First-principles data

Crystal & Symmetry & Functional & Remark & Heat of formation [eV atom⁻¹] \\
\hline
GeSi$_3$O$_8$ & C2/m, #12 & DFT-r2SCAN & doubtful: it includes the strain energy of another functional's geometry & -2.63 \\